Simulation summary

## PtHfO4 (space group Cmmm, orthorhombic), started as Cmmm
r2SCAN+D3(BJ) results
ΔHf: -2.25 eV/atom

## Zn3Mg3Se5Te (space group P3m1, trigonal)
SevenNet-l3i5 (machine-learned potential) results
ΔHf: -0.92 eV/atom

## tin telluride (space group F-43m, cubic)
PET-MAD-S 1.6 (machine-learned potential) results
ΔHf: 0.03 eV/atom
lab value: SnTe (Fm-3m): formation enthalpy = -60.7 kJ/mol (298 K)

## VMo3S8 (space group Cmcm, orthorhombic)
rVV10 results
ΔHf: -0.97 eV/atom

## GaAl3AsSb3 (space group P3m1)
SCAN+rVV10 results
ΔHf: -0.19 eV/atom

## MnPdS2 (space group R-3m)
DFT-LDA results
remark: doubtful: it includes the strain energy of another functional's geometry
ΔHf: -0.54 eV/atom

## sodium hexafluorotitanate (space group P-31m, trigonal)
r2SCAN meta-GGA results
ΔHf: -3.43 eV/atom

## MgTiNi4 (space group F-43m)
revTPSS results
ΔHf: -0.29 eV/atom

## YBi2S4Cl (space group C2/m, monoclinic)
DFT (PBEsol) results
ΔHf: -1.06 eV/atom

## CaC2N2S2 (space group C2/c, monoclinic)
HSE06 hybrid DFT results
ΔHf: -0.45 eV/atom

## Fe7ZrHf (space group Cm, monoclinic)
DFT (PBEsol) results
ΔHf: -0.20 eV/atom

## PbGe8C (space group R3m)
MACE-MPA-0 (machine-learned potential) results
ΔHf: 0.36 eV/atom

## AlB2-type TiB2 (space group P6/mmm)
DFT (PBEsol) results
ΔHf: -1.13 eV/atom
lab value: formation enthalpy = -76.14 kcal/mol (298 K, direct synthesis calorimetry)

## gadolinium cuprate (space group I4/mmm, tetragonal)
MACE-MPA-0 (machine-learned potential) results
ΔHf: -2.78 eV/atom

## W3VSe5Te3 (space group P3m1, trigonal)
r2SCAN+rVV10 results
ΔHf: -0.29 eV/atom

## Mg2Al2MnS6 (space group C2/m)
r2SCAN meta-GGA results
ΔHf: -1.34 eV/atom

## MoVTa3C5 (space group Cm, monoclinic)
r2SCAN+SOC results
remark: doubtful: it includes the strain energy of another functional's geometry
ΔHf: -0.53 eV/atom

## Ni3Pt4CoSi4 (space group Pm, monoclinic)
r2SCAN meta-GGA results
ΔHf: -0.56 eV/atom

## Pt2Se3 (space group R-3m, rhombohedral)
optB88-vdW results
remark: doubtful: it includes the strain energy of another functional's geometry
ΔHf: -0.22 eV/atom

## C15 TaCo2 (space group Fd-3m)
DFT-LDA results
remark: doubtful: it includes the strain energy of another functional's geometry
ΔHf: -0.27 eV/atom

## SbFeO3 (space group R3c, rhombohedral)
DFT (PBEsol) results
remark: not the ground state
ΔHf: -1.21 eV/atom

## Bi2SnBa2 (space group Cmc21, orthorhombic)
r2SCAN meta-GGA results
ΔHf: -0.87 eV/atom

## lead zirconate (space group R-3c, rhombohedral)
MACE-MPA-0 (machine-learned potential) results
ΔHf: -2.58 eV/atom

## RhCoMnTa (space group I-4m2, tetragonal)
DFT-LDA results
remark: doubtful: it includes the strain energy of another functional's geometry
ΔHf: -0.21 eV/atom